P diffusion along the coincidence interface of Rh(111) with N-terminated WC-type TaN(0001), matched at 16:13 surface cells, rotated by 13.9°, TaN strained by 1.5% and 1.5% | PBEsol (remark: the same calculation in r2SCAN missed its lab check; an idealized interface) | solute segregation energy from the preferred site in bulk rhodium (negative for binding) -0.59 eV